Simulation summary

Compound	Symmetry	Case	Theory	Remark	Result
AgInSiTe<sub>4</sub>	I-4	-	PBEsol	doubtful	static dielectric constant 14.7
AlGa<sub>3</sub>N<sub>3</sub>Sb	Cm	-	optB88-vdW	doubtful: it includes the strain energy of another functional's geometry	formation energy per atom -0.27 eV atom⁻¹
Sr<sub>2</sub>Li<sub>2</sub>CoO<sub>2</sub>S<sub>2</sub>	I4/mmm	-	PBEsol	without LO-TO splitting	highest optical phonon frequency at Γ 568 cm-1
AlCoIrNi	Pmmm	-	r²SCAN	doubtful; without LO-TO splitting	highest optical phonon frequency at Γ 332 cm-1
BaScCu2Ge2	P-3m1	-	r²SCAN	-	density 6.075 g/cm³; mean nearest-neighbor separation 2.693 Å; a 4.279 Å; c-axis length 7.835 Å; average distance from the Sc site to its 12 nearest neighbors 2.834 Å
In2Sn	P63/mmc	-	r²SCAN	-	mean density of states in a window of roughly ±0.2 eV centred on E<sub>F</sub> 0.451 states/eV per atom
V<sub>3</sub>Zn	Pm-3n	-	r²SCAN	-	ν (Hill average) 0.405; isotropic aggregate V<sub>P</sub> 5.745 km s⁻¹; isotropic aggregate V<sub>S</sub> 2.292 km s⁻¹; θ<sub>D</sub> from the mean sound velocity 326.6 K
CdSiN<sub>2</sub>	I-42d	external pressure of 10 GPa	LDA	-	lowest zone-center optical phonon frequency (negative if imaginary) 130.7 cm-1; average ε<sub>∞</sub> 5.594; zero-frequency electronic refractive index (directional average) 2.365; extraordinary minus ordinary refractive index -0.070
RbB2NbO6	R-3	-	N12	doubtful	m<sub>e</sub>* 1.15 m_0
WTi<sub>3</sub>N<sub>4</sub>	Pmm2	-	MS2	-	total magnetic moment per atom 0.23 μB per atom
orthorhombic ZnSiN2	Pna21	-	PBEsol	-	theoretical bandgap energy 3.40 eV
RbKCaSnO4	P2/m	+1.5% biaxial strain in the (001) plane	PBEsol+D3	-	theoretical bandgap energy 2.04 eV
LiICl<sub>2</sub>	P6<sub>3</sub>/mmc	-	r²SCAN	doubtful	static dielectric constant 14.1
antiperovskite Co3MgC	Pm-3m	-	PBEsol	-	mean density of states in a window of roughly ±0.4 eV centred on E<sub>F</sub> 0.919 states/eV per atom; spin polarization P close to the Fermi level -27.52 %; max. atomic spin moment m<sub>s</sub> 0.375 μB
θ-Al<sub>2</sub>Cu	I4/mcm	-	PBEsol	-	mean density of states in a window of roughly ±0.4 eV centred on E<sub>F</sub> 0.321 states/eV per atom
ZrTaP	P-62m	-	AM05	-	theoretical bandgap energy 0.00 eV